r2SCAN run on Fe2IrB (Cmcm, no. 63) finished: average imaginary part of the interband relative permittivity (800–2500 nm) = 46
r2SCAN run on Mg6Pt2Au (P-3m1, no. 164) finished: V/N = 18.0 Å³/atom
r2SCAN+rVV10 run on C2H18MgN2O12S2 (P-1) finished: magnitude of C_Q(Mg) = 1.89 MHz, highest ν_NQR(Mg) = 0.501 MHz, EFG tensor eigenvalue V_zz for C = 3.49 ×10²¹ V/m², quadrupole asymmetry parameter for carbon = 0.37, EFG tensor eigenvalue V_zz for S = 1.10 ×10²¹ V/m², quadrupole asymmetry parameter for sulfur = 0.49
r2SCAN run on yttrium monosilicide (Cmcm, no. 63) finished: d_NN(Si–Si) = 2.46 Å, Y–Si nearest-neighbor distance = 2.95 Å
r2SCAN run on MgPd9Bi2 (P4/mmm, no. 123) finished: density of states at the Fermi energy including spin-orbit interaction = 0.24 per eV per atom
r2SCAN run on Sr4Mg3F14 (P-62m, no. 189) finished: V/N = 13.2 Å³/atom
r2SCAN shifted to the HSE06 gap + SOC run on LiNpTi2O8 (C2/m) finished: refractive index n at 41° from [100] (λ = 589 nm) = 2.37, index of refraction for b-polarized light (589 nm) = 2.46, RI at 589 nm (39° from the c axis) = 2.54
r2SCAN+U run on RbBaUBr6 (P-31c, no. 163) finished: energy above the hull (EAH) = 54 meV atom⁻¹, density = 3.94 g/cc